First-principles data

formula, symmetry, case, method, remark, result
Ni2PdSi2, No. 127, -, mBEEF, -, density of states within about 0.4 eV of the Fermi level 0.161 states/eV per atom
Sn2Au9Ca3, No. 12, "neutral missing gold atom (v_Au) (next to 4 Au and 4 Sn), 28-atom supercell, elemental reference states", PBEsol, -, defect formation energy 0.7 eV
AlFe3Sc2 (10-10) surface, No. 194, t_film = 8.6 Å, PBEsol, -, surface energy 2.2 J/m²
CuNi3Co2, No. 164, -, EAM (force field), -, volume 11 Å³ per atom
KFr3BrCl3, No. 38, -, PET-MAD-S 1.6+D3(BJ) (machine-learned potential), -, transverse speed of sound in a polycrystal 0.933 km/s; elastic Debye temperature 90.03 K
AgPt4, No. 87, -, HSE06, -, calculated band gap 0.0 eV
Nb2CSe2, No. 166, "2D form, thickness of 3 layers", HSE12s, doubtful: the differences between the cells may be largely numerical noise or rounding, work function 5.2 eV
Ga3ZnZr2, No. 166, -, r²SCAN+rVV10, -, density of states within about 0.4 eV of the Fermi level 0.436 states/eV per atom
Ni2Pd2Pt2Fe4CoMn, No. 6, -, HSE06, doubtful: it includes the strain energy of another functional's geometry, energy of mixing from MnCoFe6Pd2Ni2 and MnCoPt6Pd2Ni2 in the Pm structure -78.97 meV/atom
KInS, Cmcm, "(001) surface, 12.0 Å film", r²SCAN+rVV10, -, ionization potential 3.8 eV
Mo2SeS3, No. 6, -, HSE06+D3, -, lattice constant a 5.482 Å; lattice constant b 3.167 Å; lattice constant c 6.573 Å; density 5.558 g/cm³; mean distance to the nearest neighbour 2.401 Å; β of the conventional cell 106.1 °
NiScMg (10-10) surface, No. 189, t_film = 6.1 Å, optPBE-vdW, -, surface energy 1.3 J/m²
WNbTa4 (1 1 0) surface, No. 123, t_film = 9.2 Å, LDA, doubtful, density of states within about 0.2 eV of the Fermi level 1.084 states/eV per atom
Ga5Co6Hf (0 1 0) surface, No. 65, t_film = 18.3 Å, r2SCAN, -, mean distance to the nearest neighbour 2.477 Å; distance between the film's outermost nuclei 16.63 Å; shortest distance between two atoms 2.423 Å
VK2Br6 (0 0 1) surface, No. 12, t_film = 11.8 Å, r²SCAN+D3(BJ)-ATM, -, largest spin moment on one atom 1.081 μB
GaAlTeSe4, No. 82, -, PET-OMAD-S (machine-learned potential), -, bulk modulus 24 GPa
Zr4C2SbS, P-6m2, "(11-20) surface, 5.1 Å film", r²SCAN+SOC, doubtful: it includes the strain energy of another functional's geometry, surface energy 2.0 J/m²
RbTaP2O8, C2/m, -, HSE06, -, calculated widest gap near the Fermi level 5.084 eV; calculated gap between filled and empty levels 5.084 eV
V3Si2 (1 0 0) surface, No. 127, t_film = 6.3 Å, MS1, -, density of states within about 0.2 eV of the Fermi level 0.994 states/eV per atom
Ni3CoFe2, No. 65, -, r²SCAN+rVV10, -, density of states within about 0.2 eV of the Fermi level 0.505 states/eV per atom; spin polarisation near the Fermi level -48.18 %; largest spin moment on one atom 3.054 μB
Ti2ScBa3O9, No. 164, -, rMS-RPBEl, doubtful, energy of formation -2.9 eV per atom
AgFeSc2, No. 123, -, HSE06, -, calculated band gap 0.0 eV
NiAs-type AlP, -, "titanium-on-aluminum substitution (Ti_Al), 1-in-18 replacement", r2SCAN, -, density of states within about 0.4 eV of the Fermi level 0.144 states/eV per atom
beta-KBH4 (1 0 0) surface, -, t_film = 4.6 Å, r2SCAN, -, surface energy 0.2 J/m²
CrW2 (1 0 1) surface, No. 139, t_film = 11.6 Å, LDA, -, density of states within about 0.2 eV of the Fermi level 0.799 states/eV per atom
Sn2Mg6Ba, No. 123, "silver-on-magnesium substitution (Ag_Mg) (14-fold site), 1-in-24 replacement", r2SCAN, -, density of states within about 0.4 eV of the Fermi level 0.306 states/eV per atom
PdNbHf, No. 129, -, BEEF-vdW, doubtful: it includes the strain energy of another functional's geometry, energy of formation -0.4 eV per atom
GaInZn2Sr, No. 107, "neutral missing zinc atom (v_Zn), simulation box of 25 atoms", PBEsol, -, density of states within about 0.4 eV of the Fermi level 0.405 states/eV per atom
ZnNi14Ta, No. 123, "neutral tantalum-on-nickel antisite (Ta_Ni) (site 2 of 5), 32-atom supercell, elemental reference states", PET-OMat-S (machine-learned potential), -, defect formation energy -1.2 eV
YFe2O4, C2/m, "neutral Fe interstitial, 28-atom cell, from the pure elements", r2SCAN, -, defect formation energy 2.3 eV
Y3SeS2, P-3m1, "neutral Se vacancy, 24-atom cell, from the pure elements", r2SCAN, -, defect formation energy 4.1 eV
Rh2Sb, Pnma, "(100) surface, 8.5 Å film", r²SCAN+D3(BJ)-ATM, -, work function 4.4 eV